{"formula": "BaBi2F11", "sg": "Ibam", "xc": "r2SCAN", "formation energy [eV/atom]": -2.53}
{"formula": "Rb2CoV2O7", "sg": "P-421m", "xc": "r2SCAN+U", "formation energy [eV/atom]": -2.26}
{"formula": "LaFeN3", "sg": "P-1", "xc": "r2SCAN", "formation energy [eV/atom]": -0.67}
{"formula": "C9H15BN8", "sg": "P-1", "xc": "r2SCAN+rVV10", "formation energy [eV/atom]": -0.06}
{"formula": "AcMgTcO6", "sg": "P312", "xc": "r2SCAN", "formation energy [eV/atom]": -2.43}
{"formula": "TlHgAs3S6", "sg": "P21/c", "xc": "r2SCAN", "formation energy [eV/atom]": -0.24}
{"formula": "Pu2Au3Al4Si2", "sg": "Cmmm", "xc": "r2SCAN", "formation energy [eV/atom]": -0.63}
{"formula": "LaIr2SnP", "sg": "P4/nmm", "xc": "r2SCAN", "formation energy [eV/atom]": -0.93}
{"formula": "BaPd2Ag3", "sg": "P6/mmm", "xc": "r2SCAN", "formation energy [eV/atom]": -0.33}
{"formula": "LaSbSe", "sg": "Imm2", "xc": "r2SCAN+rVV10", "formation energy [eV/atom]": -1.76}
{"formula": "C16H20O2S", "sg": "P-1", "xc": "r2SCAN+rVV10", "formation energy [eV/atom]": -0.14}
{"formula": "FrLiNd2O4", "sg": "Cmcm", "xc": "r2SCAN", "formation energy [eV/atom]": -2.85}
{"formula": "Sr2InGe", "sg": "Amm2", "xc": "r2SCAN", "formation energy [eV/atom]": -0.65}
{"formula": "Li5Mn3O8", "sg": "P1", "xc": "r2SCAN+U", "formation energy [eV/atom]": -2.16}
{"formula": "C9H6N2O2S", "sg": "P-1", "xc": "r2SCAN+rVV10", "formation energy [eV/atom]": -0.18}
{"formula": "Ba2RhPaO6", "sg": "Fm-3m", "xc": "r2SCAN", "formation energy [eV/atom]": -2.94}
{"formula": "La6AuZn5", "sg": "Immm", "xc": "r2SCAN", "formation energy [eV/atom]": -0.41}
{"formula": "RbAs4O6I", "sg": "P6/mmm", "xc": "r2SCAN+rVV10", "formation energy [eV/atom]": -1.42}
{"formula": "K2NdSmS4", "sg": "P2/m", "xc": "r2SCAN+rVV10", "formation energy [eV/atom]": -2.16}
{"formula": "Hf3Zr3AlSb2", "sg": "P-62m", "xc": "r2SCAN", "formation energy [eV/atom]": -0.64}
{"formula": "BaAgAs", "sg": "P-6m2", "xc": "r2SCAN+rVV10", "formation energy [eV/atom]": -0.94}
{"formula": "Ba2Ag3Zn4Sn", "sg": "P-4m2", "xc": "r2SCAN", "formation energy [eV/atom]": -0.26}
{"formula": "Mn6Fe2Co", "sg": "P21/m", "xc": "r2SCAN", "formation energy [eV/atom]": 0.06}
{"formula": "CaRu2CP", "sg": "Cmcm", "xc": "r2SCAN", "formation energy [eV/atom]": -0.58}